Simulation summary

NbNi9Si2 [P4/mmm, #123] by DFT-r2SCAN -> width of hyperbolic range 0.00 eV, mean interband ε2 from 800 to 2500 nm 52
SrZn2In3 [C2/m, #12] by DFT-r2SCAN -> width of hyperbolic range 0.00 eV, mean interband ε2 from 800 to 2500 nm 52
Ca3CuGa3Sn2 [P-62m, #189] by DFT-r2SCAN -> width of hyperbolic range 0.01 eV, mean interband ε2 from 800 to 2500 nm 36
Sr2Ag3In4Al [P-4m2, #115] by DFT-r2SCAN -> width of hyperbolic range 0.00 eV, mean interband ε2 from 800 to 2500 nm 32
Ca2ZnIn5 [I4/mmm] by DFT-r2SCAN -> width of hyperbolic range 0.00 eV, mean interband ε2 from 800 to 2500 nm 59
Sc3NSe [Cmcm, #63] by DFT-r2SCAN -> width of hyperbolic range 0.00 eV, mean interband ε2 from 800 to 2500 nm 17
Sc3Ru [Cmcm, #63] by DFT-r2SCAN -> width of hyperbolic range 0.00 eV, mean interband ε2 from 800 to 2500 nm 38
Y5CuGa4 [P4/mmm, #123] by DFT-r2SCAN -> width of hyperbolic range 0.00 eV, mean interband ε2 from 800 to 2500 nm 30
SrAu2Sn2 [I4/mmm, #139] by DFT-r2SCAN -> width of hyperbolic range 0.00 eV, mean interband ε2 from 800 to 2500 nm 26
ScNiRhSi3 [I4/mmm, #139] by DFT-r2SCAN -> width of hyperbolic range 0.00 eV, mean interband ε2 from 800 to 2500 nm 32
RhAgZn4 [C2/m, #12] by DFT-r2SCAN -> width of hyperbolic range 0.00 eV, mean interband ε2 from 800 to 2500 nm 32
Li2TaO3 [Immm, #71] by DFT-r2SCAN -> width of hyperbolic range 2.20 eV, mean interband ε2 from 800 to 2500 nm 0.15
TmNi3Ga2 [P6/mmm] by DFT-r2SCAN -> width of hyperbolic range 0.00 eV, mean interband ε2 from 800 to 2500 nm 39
Cu6As [R-3m, #166] by DFT-r2SCAN -> width of hyperbolic range 0.00 eV, mean interband ε2 from 800 to 2500 nm 28
VRh6Ga [P4/mmm] by DFT-r2SCAN -> width of hyperbolic range 0.00 eV, mean interband ε2 from 800 to 2500 nm 68
Zr2Ag [Cmcm, #63] by DFT-r2SCAN -> width of hyperbolic range 0.00 eV, mean interband ε2 from 800 to 2500 nm 45
TiPd14Ag [P4/mmm, #123] by DFT-r2SCAN -> width of hyperbolic range 0.00 eV, mean interband ε2 from 800 to 2500 nm 62
Mg8AuGa2 [C2/m, #12] by DFT-r2SCAN -> width of hyperbolic range 0.00 eV, mean interband ε2 from 800 to 2500 nm 49
YRh3Ga2 [P6/mmm, #191] by DFT-r2SCAN -> width of hyperbolic range 0.00 eV, mean interband ε2 from 800 to 2500 nm 40
Ba2SrPd4Sn3 [P-4m2, #115] by DFT-r2SCAN -> width of hyperbolic range 0.00 eV, mean interband ε2 from 800 to 2500 nm 31
Mg2Al3Ge [R-3m] by DFT-r2SCAN -> width of hyperbolic range 0.00 eV, mean interband ε2 from 800 to 2500 nm 71
Sc3Sn7 [Cmmm] by DFT-r2SCAN -> width of hyperbolic range 0.00 eV, mean interband ε2 from 800 to 2500 nm 61
Zr3Co2Au3 [P-62m, #189] by DFT-r2SCAN -> width of hyperbolic range 0.00 eV, mean interband ε2 from 800 to 2500 nm 39
SrAu5Ga2 [Immm] by DFT-r2SCAN -> width of hyperbolic range 0.00 eV, mean interband ε2 from 800 to 2500 nm 41